First-principles data

Compound & Symmetry & Case & Functional & Volume per atom [Å3/atom] \\
\hline
Ca2LaTaO6 & C2/m & - & r2SCAN & 14.3 \\
ordered Ba₀.₅Sr₂.₅SiO₅ & Fmm2, #42 & -1.2% biaxial strain in the (001) plane & PBEsol & 14.3 \\